Calculated properties

Co4FeSi3 (Cmmm) by DFT (PBEsol) -> average nearest-neighbor distance around Co (CN = 8) 2.411 Å
Nb2HfCN2(110) surface (I4mm), thickness t = 8.9 Å by v2-sregTM -> density of electronic states g(E) within roughly 0.2 eV on either side of the Fermi level 0.350 states/eV per atom
AlAu8Pd2(100) surface (C2/m), thickness t = 13.8 Å by EAM (force field) -> γ_surf 1.37 J/m^2
AlTa2C (R3m) by DFT (PBEsol) (remark: without LO-TO splitting) -> highest phonon wavenumber at q = 0 (without LO–TO splitting) 679 cm-1
B1 PbSe, Ta-on-Pb substitution (Ta_Pb), sublattice concentration 1/16 by rev-vdW-DF2 (remark: doubtful: the moment doesn't fit the electron count, so bands are partly filled on this k-mesh) -> total spin magnetic moment of the cell 2.005 μB, largest on-site spin moment 0.989 μB
SrLaCuSe3 (P-1), neutral Cu-on-Se antisite (3-fold site), 36-atom cell, from the pure elements by DFT (PBEsol) (remark: doubtful: it relaxed to a cell whose proportions differ from the given one's by over 8%) -> ΔE_f 3.69 eV
arsenopyrite-type FeAsSe(010) surface, thickness t = 8.7 Å by HISS -> calculated lowest direct bandgap 1.180 eV; vs lab value: bulk FeAsSe (arsenopyrite type, P21/c): band gap 0.6 eV (ceramic, thermal gap, from resistivity at 600-900 K, resistivity vs temperature)
MnFe5Co2 (I4/mmm) by r2SCAN meta-GGA -> density of electronic states g(E) within roughly 0.4 eV on either side of the Fermi level 0.640 states/eV per atom, spin polarization ratio near the Fermi energy -47.34 %, largest on-site spin moment 3.119 μB
beta2-UNa2F6, neutral Na vacancy (V_Na), 27-atom supercell, referenced to the pure elements by SevenNet-0+D3(BJ) (machine-learned potential) -> ΔE_f 2.75 eV
Al4Cu(10-11) surface (R-3m), thickness t = 9.7 Å by r2SCAN meta-GGA -> average nearest-neighbor distance ⟨d_NN⟩ 2.604 Å, geometric slab thickness excluding atomic radii 8.497 Å, shortest interatomic distance 2.509 Å
RhMnSrGe2, (100) thin film, t ≈ 8 Å, outermost Mn atoms replaced with Fe by HSE06 hybrid DFT (remark: doubtful) -> work function φ 3.66 eV
ordered CdI1.5Br0.5 (Pm) by HSE06+D3 -> theoretical density 5.325 g/cc, average nearest-neighbor distance ⟨d_NN⟩ 2.910 Å, unit-cell parameter a 7.283 Å, b-axis lattice constant 4.224 Å, unit-cell parameter c 14.10 Å, β (conventional cell) 99.83 degrees
Cd2Hg2SSe3 (Pm), Te substituting for Se (site 1 of 3), 1 in 12 by HISS -> calculated largest energy gap near the Fermi level 0.967 eV, calculated ε(lowest unoccupied) − ε(highest occupied) 0.967 eV
InMgBr3(001) surface (Pnma), thickness t = 22.7 Å by r2SCAN meta-GGA -> γ_surf 0.08 J/m^2
Hg6MgTe7 (Cm), Se-on-Te substitution (Se_Te) (site 7 of 7), sublattice concentration 1/21 by HSE06 hybrid DFT -> calculated ε(lowest unoccupied) − ε(highest occupied) 0.148 eV
AlMn3Cr2 (P4/mmm) by DFT (PBEsol) -> unit-cell parameter a 2.796 Å, unit-cell parameter c 8.507 Å, theoretical density 7.383 g/cc, average nearest-neighbor distance ⟨d_NN⟩ 2.390 Å, shortest interatomic distance 2.344 Å
W2Mo3Se10 (Cm), sheet, 1 layer by r²SCAN-L -> electron affinity χ 3.82 eV
thortveitite-type In2Ge2O7 (C2/m), Ta substituting for Ge, 1 in 8 by r²SCAN+rVV10 -> ΔE_sub -2.76 eV
ordered Sc0.8Al0.2N (I4/m), neutral N vacancy (V_N) (next to 1 Al and 5 Sc), 30-atom host supercell by SCAN (remark: doubtful) -> total spin magnetic moment of the cell 0.293 μB, largest on-site spin moment 0.021 μB
LaIrRhO6 (P312) by DFT (PBEsol) (remark: not the ground state) -> net magnetization 0.30 μ_B/atom
NbTiSe (P4/nmm), two-dimensional crystal, 2-layer by rVV10 -> work function φ 4.50 eV
CoTeBr (Cm), neutral Br vacancy (V_Br), 36-atom supercell, referenced to the pure elements by r²SCAN+rVV10 -> ΔE_f 2.62 eV
Zn2HgCdTe3Se (Pm) by PET-MAD-S 1.6 (machine-learned potential) -> v_t (polycrystal) 1.685 km/s, Debye temperature from elastic wave velocities 180.3 K
LaZnSi (P-6m2), Li substituting for Zn, 1 in 8 by r²SCAN+SOC -> density of electronic states g(E) within roughly 0.4 eV on either side of the Fermi level 0.595 states/eV per atom